First-principles data

Crystal; Space group; Case; Theory; Remark; Result
SrCaBi3; C2/c; -; MACE-MPA-0 (machine-learned potential); -; "transverse speed of sound in a polycrystal 1.429 km/s; elastic Debye temperature 145.2 K"
orthorhombic ordered LaAs₀.₇₅Sb₀.₂₅; Cmmm; -; PET-OMAD-S (machine-learned potential); without LO-TO splitting; top optical phonon 158 cm-1
orthorhombic ordered BeSe₀.₅S₀.₅; Imma; -; r2SCAN+D3(BJ); -; mean electron mass 0.48 m_e
trigonal Ta₂Nb₂CN; P3m1; biaxially strained by -2% in the (0001) plane; r2SCAN+SOC; -; volume 13.4 Å³/atom
rhombohedral ordered Sc₀.₂Ga₀.₄Al₀.₄N; R3m; -; PBEsol; -; calculated band gap 2.55 eV
hexagonal CsBeSb; P6̄m2; -; AM05; -; volume 31.6 Å³/atom
cubic PdLiIn₂; Fm3̄m; -; r²SCAN; -; "density 8.091 g/cm³; mean distance to the nearest neighbour 2.838 Å; lattice constant a 6.554 Å; mean distance from the Li site to its 8 nearest neighbours 2.838 Å"
monoclinic YCuSnSe₂S; Cc; biaxially strained by -1.2% in the (100) plane; PBEsol; -; volume 21.9 Å³/atom
CsNdS2; P63/mmc; -; PBEsol+SOC; -; "largest spin moment on one atom 2.866 μB; largest orbital moment on one atom, in size 1.962 μB"
tetragonal Ti₄Ni₄In₂BiSb; I4̄; (001) in-plane biaxial strain of -1.5%, no out-of-plane cell relaxation; GW (G0W0 from r2SCAN); -; calculated smallest direct gap 0.785 eV
tetragonal Sc₂TiGa; P4/mmm; -; PBEsol; -; "resistivity times mean free path, ρλ (mean over directions) 12.13 10⁻¹⁶ Ω m²; resistivity times mean free path, ρλ (in the basal plane) 10.15 10⁻¹⁶ Ω m²; resistivity times mean free path, ρλ (along c) 19.89 10⁻¹⁶ Ω m²; Poisson's ratio (Hill average) 0.258; longitudinal speed of sound in a polycrystal 5.756 km/s; transverse speed of sound in a polycrystal 3.289 km/s"
monoclinic LiSeO₃F; C2/m; -; MS-B86bl; -; mean electron mass 0.86 m_e
AgAuAl2Se4; I-4; -; HISS; -; "calculated smallest direct gap 2.192 eV; hole mass (harmonic mean over directions) 0.517 m_e"
trigonal Cu₂TiAs₂; P3̄m1; at the lattice parameters of Cu₂HfAs₂; HSE06; -; lowest optical phonon at the zone centre (negative if imaginary) 83.03 cm⁻¹
BaCaSn2Te4; P2/m; -; PBEsol; -; bulk modulus 40 GPa
monoclinic GaAlTe₃; Cc; -; HSE06; -; volume 32.5 Å³/atom
rhombohedral ordered Mg₀.₇₅Zn₀.₂₅S₀.₇₅Te₀.₂₅; R3m; -; r²SCAN; without LO-TO splitting; top optical phonon 333 cm-1
Ti2WCu; P4/mmm; -; HSE06; without LO-TO splitting; top optical phonon 299 cm-1
cubic TaIrSi; F4̄3m; -; PET-MAD-S 1.6 (machine-learned potential); -; "shear modulus (Hill average) 90.98 GPa; Young's modulus (Hill average) 238.2 GPa; elastic constant C11 297.1 GPa; elastic constant C12 163.8 GPa; elastic constant C44 112.1 GPa; Poisson's ratio (Hill average) 0.309"
tetragonal Rb₂GeF₄Br₂; I4/mmm; -; HSE06; -; calculated band gap 5.36 eV
triclinic Mg₂ScWSO₅; P1; -; r2SCAN+D3(BJ)-ATM; -; energy of formation -2.56 eV/atom
tetragonal MnCo₅Pt₂; I4/mmm; -; PBEsol; -; "density of states within about 0.4 eV of the Fermi level 1.275 states/eV per atom; spin polarisation near the Fermi level -24.94 %; shear modulus (Hill average) 112.4 GPa; Young's modulus (Hill average) 287.0 GPa; highest zone-centre vibration of the computed cell 280.2 cm⁻¹; largest spin moment on one atom 2.793 μB"
tetragonal Li₂RaPbSe₄; I4̄2m; -; MS0; -; volume 28.8 Å³/atom
hexagonal Au₂Al; P6₃/mmc; -; HSE06; doubtful: it relaxed to a cell whose proportions differ from the given one's by over 8%; volume 17.0 Å³/atom
trigonal Bi₂STeBr₂; P3m1; -; LDA; -; lowest optical phonon at the zone centre (negative if imaginary) 22.67 cm⁻¹
rhombohedral AgGaSSe; R3m; -; optB88-vdW; doubtful: it includes the strain energy of another functional's geometry; energy of formation -0.08 eV/atom
Sn5SiO12; Cm; -; HSE06; -; hole mass (harmonic mean over directions) 4.587 m_e
trigonal ordered In₀.₅Ga₀.₅Sb₀.₇₅As₀.₂₅; P3m1; -; r²SCAN; -; density of states within about 0.2 eV of the Fermi level 0.060 states/eV per atom
rhombohedral ordered Ga₀.₅Al₀.₅As₀.₅Sb₀.₅; R3m; [112̄0]–[0001] shear strain: +3%; PBEsol; -; "energy relative to the unstrained cell 2.121 meV/atom; shear stress 0.882 GPa"
tetragonal CePdGa₆; P4/mmm; -; r²SCAN; doubtful; volume 18.6 Å³/atom
rhombohedral Al₂B₅N₆P; R3m; -; PBEsol; -; energy of formation -0.82 eV/atom
rhombohedral CsLi₂BiBr₆; R3̄; (101̄0) in-plane biaxial strain of +1%, no out-of-plane cell relaxation; r²SCAN; -; "mean distance to the nearest neighbour 2.859 Å; shortest distance from Br to its first shell of neighbours 2.749 Å; longest distance from Br to its first shell of neighbours 2.877 Å"